Compound & Symmetry & System & expt. & Theory & Remark & Result \\
\hline
Zr4N & P2/m & (10-2) surface & - & DFT (r2SCAN) & - & work function φ 3.8 eV \\
PdSbSe & P2$_{1}$3, cubic & - & - & DFT (r2SCAN) & - & ⟨ε$_{2}$^inter⟩ (λ = 800–2500 nm) 33.0; volume-normalized absorption cross-section of a small spherical particle in water, averaged over λ = 700–1350 nm 6.1 μm² per μm³; volume-normalized absorption cross-section of a small spherical particle in water, averaged over λ = 400–700 nm 12.6 μm² per μm³ \\
α-manganese arsenide & - & (10-12)-oriented surface & - & DFT (r2SCAN) & - & γ$_{surf}$ 0.8 J/m^2 \\
MoSi2-type Ti$_{2}$Zn & - & - & - & DFT (PBEsol) & - & ρ$_{el}$-ph (T = 300 K, lowest-resistivity direction) 45.02 μΩ·cm; ratio of the resistivity along the least conductive direction to that along the most conductive 1.09; phonon contribution to the electrical resistivity at 77 K (Ziman formula) 6.62 μΩ·cm; phonon-limited (1/ρ)(dρ/dT) at room temperature 0.371 % per K; τ$_{Drude}$(300 K) 6.6 fs; plasma frequency (PBEsol) 4.01 eV \\
AgAlSeS & Cc & - & - & DFT (r2SCAN) & - & elastic shear modulus 19 GPa; modulus of elasticity in tension 52 GPa \\
Y$_{8}$Si$_{11}$ & Imm2, orthorhombic & - & - & DFT (r2SCAN) & - & density 4.35 g cm⁻³; signed distance to the hull of all other phases (positive above) 4 meV atom⁻¹; cohesive energy per atom 5.22 eV/atom; Fermi-level density of states 0.38 per eV per atom \\
Sc$_{4}$SiS$_{2}$ & Cmc2$_{1}$, orthorhombic & spin-orbit: if heavy & - & linear response in r²SCAN & - & r2SCAN electron-phonon coupling constant λ including any spin-orbit correction 0.38 \\
ordered HgSe$_{0.5}$S$_{0.5}$ & P3$_{2}$21, trigonal & - & - & Meep, on r²SCAN with the gap of HSE06 & - & 365 nm extinction ratio as a wire-grid polarizer 13.8 dB; wire grid polarizer transmission (365 nm) 75 % \\
SrLa2Te4 & I-42d & - & - & hybrid DFT (HSE06) & - & computed band gap E$_{g}$ 1.9 eV \\
Sr$_{3}$Pt$_{4}$Cd$_{7}$ & Immm, orthorhombic & - & - & DFT (r2SCAN) & - & mean atomic volume 23 A^3/atom \\
BiSb$_{2}$S$_{3}$ & P-3m1, trigonal & - & - & r²SCAN+rVV10 & - & net spin moment 0.0 Bohr magnetons per atom \\
Fe₂HoSi₂ & I4/mmm & - & - & DFT (r2SCAN) & - & formation energy per atom -0.6 eV/atom \\
Ba2Zr7O16 & R-3 & - & - & hybrid DFT (HSE06) & - & formation energy per atom -3.5 eV/atom \\
Zn$_{3}$In$_{2}$O$_{6}$ & R3m, rhombohedral & - & - & DFT (r2SCAN) & - & mean atomic volume 13 A^3/atom \\
BaMnTeO$_{6}$ & P312, trigonal & - & - & Boltzmann equation in r²SCAN & - & ratio of coherence conductivity κ$_{c}$ to total lattice thermal conductivity κ$_{L}$ at room temperature (BTE with the r2SCAN functional) 1.74 %; r2SCAN BTE mode-averaged phonon linewidth normalized by frequency at room temperature 0.90 % \\
pyrochlore Sm$_{2}$Pt$_{2}$O$_{7}$ & - & - & - & DFT (r2SCAN) & - & bulk modulus 207 GPa \\
magnesium hafnate & R-3, rhombohedral & temperature: 600 & - & DFT (r2SCAN) & - & lattice thermal conductivity κ$_{L}$ in the c direction at 600 K from the phonon BTE with the r2SCAN functional 4.36 W m⁻¹ K⁻¹ \\
CsNdCdTe$_{3}$ & Cmcm, orthorhombic & - & density = 5.596 g/cm³ (orthorhombic, calculated from X-ray cell) & DFT (r2SCAN) & - & density 5.35 g cm⁻³; signed distance to the hull of all other phases (positive above) -19 meV atom⁻¹ \\
4H-silver & P6$_{3}$/mmc, hexagonal & (20-23)-oriented surface & Ag (Fm-3m): work function = 4.6 eV & DFT (r2SCAN) & - & work function φ 4.3 eV \\
Nb3Pd & Pm-3n & - & - & r²SCAN, quasi-harmonic to first order & - & r2SCAN-calculated average linear thermal expansivity at room temperature 6.5 ppm/°C; mean linear CTE (300–1000 K, r2SCAN) 6.8 ppm/°C; thermodynamic Gruneisen parameter γ$_{th}$ at room temperature from the r2SCAN meta-GGA 1.59; (∂P/∂T)_V at room temperature (r2SCAN) 3.75 MPa/K \\
Nd3UO6Cl3 & P63/m & - & - & r²SCAN+rVV10 & 4f moments left out & net spin moment 0.0 Bohr magnetons per atom \\
NbMoB & Cmcm, orthorhombic & - & - & linear response in r²SCAN & - & r2SCAN electron-phonon coupling constant λ including any spin-orbit correction 0.32 \\
Ta$_{3}$O$_{7}$F & Cmm2, orthorhombic & gap: HSE06, wavelength: 450, thickness: 500 & - & r²SCAN with independent particles and HSE06's gap, at long wavelengths & - & long-wavelength refractive index (IPA) 2.134; static birefringence Δn (IPA) 0.310 \\
beta-strontium orthosilicate & P2$_{1}$/c, monoclinic & temperature: 300 & - & hybrid DFT (HSE06) & - & BTE-predicted c-direction phonon thermal conductivity κ$_{ph}$ at room temperature in HSE06 1.46 W m⁻¹ K⁻¹ \\